First-principles data

Within rVV10, As1 B3 N2 [P63/mmc] (on the lattice of B3N2P) (remark: doubtful: the gap is so narrow that the bands may be inverted) is found to have a direction-averaged hole mass m_h (harmonic mean) of 0.042 m_0. Within PBE, Al1 Ga1 In1 N3 [Cm] is found to have a direction-averaged hole mass m_h (harmonic mean) of 0.473 m_0. ordered Ge0.5Si0.5O2 [I41md] (on the lattice of SnSiO4) was studied in PBE, where its direction-averaged hole mass m_h (harmonic mean) equals 1.483 m_0. Ge1 Mg1 O3 [R32] (+1.6% biaxial strain in the (11-20) plane, other dimensions held) was studied in mBJ (remark: doubtful), where its direction-averaged hole mass m_h (harmonic mean) equals 3.247 m_0. Within PBE, O2 Zr1 [Fm-3m] (on the lattice of CeO2) is found to have a direction-averaged hole mass m_h (harmonic mean) of 0.716 m_0, an elastic stiffness c11 of 306.7 GPa, an elastic stiffness c12 of -24.58 GPa and an elastic stiffness c44 of -8.90 GPa. In the lab, unstrained O2 Zr1 (cubic, Fm-3m) shows a C11 of 410 GPa (single crystal), a C12 of 110 GPa (single crystal, Y2O3-stabilised, 4-20 wt% Y2O3) and a C44 of 60 GPa (single crystal). Within PBE, a sheet of Mo2 O8 Zr1 (+2% biaxial strain in its plane) (remark: doubtful) is found to have a direction-averaged hole mass m_h (harmonic mean) of 5.720 m_0. A sheet of Bi2 S1 Te2 (+3.6% uniaxial strain along a shortest lattice vector, other dimensions held) was studied in PBE (remark: doubtful), where its direction-averaged hole mass m_h (harmonic mean) equals 0.264 m_0. Al3GaP4 [P-43m] (+1.6% biaxial strain in the (111) plane, other dimensions held) was studied in r²SCAN+D4, where its direction-averaged hole mass m_h (harmonic mean) equals 0.325 m_0. Al1 Ga3 P5 Tl1 [R3m] was studied in r2SCAN, where its direction-averaged hole mass m_h (harmonic mean) equals 0.267 m_0. scheelite ThGeO4 was studied in r²SCAN+D3(BJ) (remark: doubtful), where its direction-averaged hole mass m_h (harmonic mean) equals 1.661 m_0. Within r²SCAN+D4, LiOH [P4/nmm] (-2% biaxial strain in the (001) plane) is found to have a direction-averaged hole mass m_h (harmonic mean) of 1.848 m_0, a strain-induced change in total energy of 2.187 meV/atom and a half-trace of the in-plane stress tensor (compression negative) of -1.797 GPa. InBAl2As4 [Pm] (-1.6% uniaxial strain along [100]) was studied in rev-vdW-DF2, where its direction-averaged hole mass m_h (harmonic mean) equals 0.174 m_0.